Q: What does r2SCAN give for Zr8N9 (Cmcm)?
A: The density is 6.87 g/cm³, the cohesive energy is 7.10 eV/atom and the states at Fermi level is 0.202 per eV per atom.

Task: estimate the r2SCAN result for BaInAlSi (Cm).
Answer: density 4.73 g/cm³, energy above competing phases 41 meV/atom, cohesive energy 3.61 eV/atom and states at Fermi level 0.04 per eV per atom

Task: estimate the r2SCAN result for AlPO4 (P21/c).
Answer: density 2.66 g/cm³, energy above competing phases 27 meV/atom and cohesive energy 5.89 eV/atom
Measurements on AlPO4 (trigonal, P3121) find a density of 2.56 g/cm³ (single crystal, 298 K).

Q: What does r2SCAN+U give for CoFe2F8 (C2/m)?
A: The density is 3.72 g/cm³ and the energy above competing phases is 50 meV/atom.

Task: estimate the r2SCAN+rVV10 result for Mg₂Ti₂Se₅ (C2/m).
Answer: density 4.74 g/cm³, energy above competing phases 54 meV/atom, cohesive energy 4.36 eV/atom and states at Fermi level 0.20 per eV per atom

Task: estimate the r2SCAN+U result for Mn₂SiO₆ (P4₂/mnm).
Answer: density 4.94 g/cm³ and energy above competing phases 53 meV/atom

Task: estimate the r2SCAN result for Nb2VN3 (P-6m2).
Answer: density 7.56 g/cm³, energy above competing phases 58 meV/atom, cohesive energy 6.60 eV/atom and states at Fermi level 0.23 per eV per atom

Q: What does r2SCAN give for AgGa₂ZrO₆ (Pc)?
A: The density is 6.35 g/cm³, the energy above competing phases is 107 meV/atom, the cohesive energy is 5.24 eV/atom and the states at Fermi level is 0.12 per eV per atom.